Computed values

## wurtzite aluminum nitride, Ga<sub>Al</sub>–Ge<sub>Al</sub> center, charge 0, spin 1/2, about Cs symmetry, nucleus: N with 3 Al at 1.86 to 1.89 Å and 1 Ge at 1.99 Å, 1.99 Å from the atom with the most spin
PBEsol on HSE06 geometries results
remark: this charge is never the stable one
isotropic ¹⁴N hfcc: 68.5 MHz
¹⁴N dipolar HFCC A<sub>dip</sub> (A∥ = A<sub>iso</sub> + 2A_dip): 4.77 MHz
¹⁴N quadrupole coupling constant e²qQ/h: 1.52 MHz
∫(ρ↑ − ρ↓) dV over the atom's Voronoi cell: 0.118 electrons

## wurtzite GaN (P63mc), Mn on Ga's site next to Zn on Ga's site, charge -1, spin 2, about Cs symmetry, nucleus: N with 1 Mn at 1.89 Å, 2 Ga at 1.91 Å and 1 Zn at 2.09 Å, 1.89 Å from the atom with the most spin
HSE06 hybrid DFT results
isotropic ¹⁴N hfcc: -1.55 MHz
¹⁴N dipolar HFCC A<sub>dip</sub> (A∥ = A<sub>iso</sub> + 2A_dip): -2.11 MHz
∫(ρ↑ − ρ↓) dV over the atom's Voronoi cell: -0.080 electrons
integrated s spin density inside the atomic PAW sphere: -0.004 electrons
l = 1 component of the spin population in the atom's PAW sphere: -0.079 electrons

## c-boron nitride, Be<sub>B</sub>–Be<sub>B</sub> center, charge -1, spin 1/2, about C2v symmetry, nucleus: N with 3 B at 1.53 to 1.55 Å and 1 Be at 1.68 Å, 2.6 Å from the atom with the most spin, mean of 2 alike
HSE06 hybrid DFT results
isotropic ¹⁴N hfcc: 9.69 MHz
¹⁴N dipolar HFCC A<sub>dip</sub> (A∥ = A<sub>iso</sub> + 2A_dip): 6.59 MHz
¹⁴N quadrupole coupling constant e²qQ/h: -1.13 MHz
EFG asymmetry (V<sub>xx</sub> − V<sub>yy</sub>)/V<sub>zz</sub>: 0.36
∫(ρ↑ − ρ↓) dV over the atom's Voronoi cell: 0.108 electrons
integrated s spin density inside the atomic PAW sphere: 0.005 electrons

## beta-Si3N4 (P63/m), Ag on Si's site, charge +1, spin 2, about Cs symmetry, nucleus: N with 2 Si at 1.71 Å and 1 Ag at 2.05 Å, 3.08 Å from the atom with the most spin
PBEsol on HSE06 geometries results
remark: the ground state is unsure
isotropic ¹⁴N hfcc: 6.18 MHz
¹⁴N dipolar HFCC A<sub>dip</sub> (A∥ = A<sub>iso</sub> + 2A_dip): 3.95 MHz
¹⁴N quadrupole coupling constant e²qQ/h: 2.01 MHz
∫(ρ↑ − ρ↓) dV over the atom's Voronoi cell: 0.445 electrons